crystal & functional & remark & result \\
\hline
the Σ3 (55-1)/(117)[1-10] asymmetric tilt grain boundary in CsCl-type IrAl & r2SCAN meta-GGA & a lower structure may exist & smallest Al-Al interatomic spacing 2.67 Å; Al-Ir distance of closest approach 2.47 Å; smallest Ir-Ir interatomic spacing 2.70 Å \\
fcc-Al Σ5 [001]/(310) STGB & r2SCAN meta-GGA & - & smallest distance between two Al atoms 2.57 Å \\
Σ3 (441)/(225)[1-10] asymmetric tilt grain boundary in CsCl-type NiAl & r2SCAN meta-GGA & a lower structure may exist & smallest distance between two Al atoms 2.60 Å; smallest distance between an aluminum atom and any nickel atom 2.34 Å; smallest distance between two Ni atoms 2.37 Å \\
Σ31 (651)[-111] symmetric tilt grain boundary in CsCl-type RuAl & r2SCAN meta-GGA & - & smallest distance between two Al atoms 2.55 Å; smallest distance between an aluminum atom and any ruthenium atom 2.38 Å; smallest distance between two Ru atoms 2.36 Å \\
the Σ33 (441)[1-10] symmetric tilt grain boundary in CsCl-type RhAl & r2SCAN meta-GGA & - & smallest distance between two Al atoms 2.49 Å; smallest distance between an aluminum atom and any rhodium atom 2.38 Å; smallest distance between two Rh atoms 2.75 Å \\